First-principles data

Q: What does HSE06 with spin-orbit coupling where it matters, over all directions give for ZrAuIn (space group F-43m, No. 216)?
A: The me* is 0.40 mₑ.

Q: What does GGA-PBEsol give for CdZn3Se4 (space group P-43m, No. 215) (temperature: 300)?
A: The lattice thermal conductivity κl parallel to c at room temperature from Boltzmann transport calculations with the PBEsol functional is 8.33 W m⁻¹ K⁻¹.

Q: What does r2SCAN, with independent particles give for Zr4NiRu3 (space group Im-3m, No. 229) (gap: HSE06, wavelength: 365, period: 100, width: 30, height: 150)?
A: The optical constant n of the film at a wavelength of 365 nm is 3.62 and the imaginary refractive index k of the film at 365 nm is 2.97.

Task: estimate the r²SCAN result for Cu5Zn2Si (space group I4/mmm, No. 139).
Answer: net spin moment 0.00 μ_B/atom

Task: estimate the AMSET without the carriers' screening of phonons (r2SCAN's bands fitted to HSE06's, without spin-orbit coupling) result for Ag2Ga2TeSe3 (space group C2, No. 5) (temperature: 600, bands: hse06, carriers: holes, doping: 19).
Answer: AMSET hole drift mobility at T = 600 K 17 cm2/V·s, hole drift mobility along the second-best axis at T = 600 K from AMSET 15 cm2/V·s, ratio of POP to total scattering rate for holes in the pristine crystal at T = 600 K 92 %, inverse hole lifetime due to polar phonons in the impurity-free crystal at 600 K 124.4 per ps, AMSET carrier mobility at a p-type doping level of 10¹⁹ cm⁻³ and T = 600 K 13 cm2/V·s and σ (p = 10¹⁹ cm⁻³, 600 K, AMSET) 21 S/cm

Task: estimate the r2SCAN with independent particles and HSE06's gap, at long wavelengths result for Bi4Ta2O11 (space group P-1, No. 2) (gap: HSE06, wavelength: 589, thickness: 500).
Answer: static refractive index in the independent-particle approximation 2.31 and Δn(ω→0) in the IPA 0.038

Task: estimate the r2SCAN+DMFT at 600 K with no U on the anions, paramagnetic, from the conductivity under 0.5 eV result for InTi3N2 (space group P63/mmc, No. 194).
Answer: DMFT plasma frequency from the optical conductivity below 0.5 eV 3.75 eV

Task: estimate the HSE06 result for calcite-type FeBO3 (space group R-3c, No. 167) (remark: without LO-TO splitting).
Answer: highest Γ-point phonon frequency 1248 cm^-1

Q: What does r²SCAN give for alpha-Ge3N4?
A: The bulk modulus B is 186 GPa.
Experimentally, it has a bulk modulus of 178 GPa (α).

Task: estimate the r²SCAN result for LiGdTe2 (space group R-3m, No. 166) (remark: the magnetic order is undecided).
Answer: net spin moment 1.75 μ_B/atom

Task: estimate the Meep, on r2SCAN+U with the gap of HSE06 result for Li3Mn3Ti2O10 (space group P-1, No. 2).
Answer: extinction ratio of the wire-grid polariser at a wavelength of 365 nm 0.1 dB and wire-grid polarizer transmittance at 365 nm 96 %

Task: estimate the HSE06 result for Li3PrS3 (space group R-3, No. 148) (remark: 4f levels left out).
Answer: calculated Eg (direct) 3.94 eV and calculated Eg^SOC 3.66 eV

Q: What does r²SCAN give for Zr6Sn2O (space group P4/mnc, No. 128)?
A: The atomic volume is 20.1 A^3/atom.

Task: estimate the r²SCAN result for Rb2SiAs2 (space group Ibam).
Answer: κph,a (300 K, r2SCAN BTE) 0.81 W m⁻¹ K⁻¹, κL along b at room temperature (r2SCAN, phonon BTE) 0.67 W m⁻¹ K⁻¹, κph ∥ c (300 K, BTE, r2SCAN) 2.47 W m⁻¹ K⁻¹, phonon mean free path at 50% cumulative lattice thermal conductivity at room temperature (BTE, r2SCAN) 16.5 nm, isotopically pure average lattice thermal conductivity at room temperature (r2SCAN, BTE) 1.33 W m⁻¹ K⁻¹ and r2SCAN BTE 4ph share of heat-carrying phonon scattering at room temperature 10.1 %

Q: What does r²SCAN give for K2HfO3 (space group P63/mcm, No. 193)?
A: The density ρ is 5.58 g/cm3, the formation energy with respect to competing phases is -25 meV atom⁻¹ and the cohesive energy is 5.49 eV per atom.

Task: estimate the r²SCAN result for a (11-22)-oriented CaZn2F6 surface (space group P-31m, No. 162).
Answer: surface energy γ 0.64 J m-2